Calculated properties

Na₂PaU₂S₆ (space group C2/m) / r2SCAN+rVV10 / mean atomic volume: 25.3 Å^3/atom